ScGaSb$_2$ (space group R-3m, #166), Zn replacing Ga, 25% Zn-doped
functional: revPBE
N(E) within ~0.4 eV of E$_F$: 0.642 states/eV per atom

polar orthorhombic zirconium dioxide(100) surface, 10.6-Å-thick slab
functional: r²SCAN+rVV10
remark: doubtful: the cells may differ in a second way, such as a distortion that only some of them made, so their differences needn't come from the stated change
surface energy: 1.7 J m-2
experimental value: ZrO2 (amorphous): mean surface energy = 0.5 J/m² (surface in air, drop solution calorimetry)

beta-BaCu$_2$S$_2$(100) surface, 3.9-Å-thick slab
functional: rSCAN
IP: 2.2 eV

ordered ZnS$_{0.5}$Se$_{0.5}$(11-20) surface (space group P3m1, #156), 5.9-Å-thick slab
functional: PBE
IP: 6.1 eV